La₄PTe₃ (Pm3̄m, #221) / PBEsol (remark: doubtful) / enthalpy of mixing ΔH_mix from the Fm3̄m end members LaTe and LaP: 41.54 meV per atom
La₂PTe (P4/mmm, #123) / LDA / enthalpy of mixing ΔH_mix from the Fm3̄m end members LaTe and LaP: 42.32 meV per atom